Computed values

With r2SCAN, we obtain for Zr2VSe4 (zirconium vanadium selenide) in #12 a log moment slope with log volume of 1.03 and a hydrostatic bulk modulus of 70.2 GPa. Calculations on Cs3RbCd2F9 (cesium rubidium cadmium fluoride) in #164 with r2SCAN yield a nearest neighbours (Cd–F) of 2.14 Å, a nearest neighbours (Rb–F) of 2.61 Å and a nearest neighbours (Cs–F) of 3.18 Å. With r2SCAN, we obtain for the Ti-W-Mn compound Ti4WMn5 in #123 a states at Fermi level with spin-orbit coupling of 0.60 per eV per atom and a cohesive energy with spin-orbit coupling of 4.32 eV/atom. With r2SCAN+rVV10, we obtain for Cs4HgSb2 (cesium mercury antimonide) in #166 an energy above hull of 0.0 meV/atom, a cohesive energy of 1.94 eV/atom, a density of 4.33 g/cm³ and a formation energy with spin-orbit coupling of -0.606 eV/atom.